TaLiNa2S4 (P-42m), uniaxial strain ε = +1% along [100] by PBEsol → frequency of the lowest Γ-point optical mode (negative values denote imaginary frequencies) 43.06 1/cm
AuSr2 (P-3m1) by r2SCAN → calculated bandgap energy 0.00 eV